Task: estimate the transition-state theory on r2SCAN+rVV10 result for the reaction HfCl4 → HfCl3* + Cl* at a full inhibitor layer of thiophene (bound by thiophene → C4H3S* + ½ H2; 4.7 per nm²) on bare copper(111) (1.48 nm² cell, gas at 10 Pa) (remark: not checked against measurements; the inhibitors move aside, over an unknown barrier; with estimated vibrations).
Answer: Arrhenius activation energy of the surface reaction starting from the adsorbed state at 250 °C 1.29 eV, log10 of the prefactor of the reaction from the adsorbed state in s⁻¹ at 250 °C 13.1, lg(k/s⁻¹) for the reaction starting from the adsorbed state, 250 °C 0.6, log10 of the reverse rate constant in s⁻¹ at 250 °C 11.1 and log10 of the forward rate per site in s⁻¹ at 250 °C, ignoring the reverse reaction -7.4

Task: estimate the transition-state theory on r2SCAN+rVV10 result for (ethylcyclopentadienyl)(pyrrolyl)ruthenium adsorbed on a full inhibitor layer of acetylacetone (enol) (bound by Hacac → C5H7O2* + ½ H2; 3.4 per nm²), less one molecule per cell, on clean (100) surface of TiN (1.78 nm² cell) (remark: not checked against measurements; with estimated vibrations).
Answer: Arrhenius desorption activation energy of the intact molecule at 250 °C 0.57 eV, log10 A (s⁻¹), molecular desorption, 250 °C 18.0, decadic logarithm of the molecular desorption rate constant in s⁻¹ at 150 °C 11.1 and decadic logarithm of the molecular desorption rate constant in s⁻¹ at 250 °C 12.4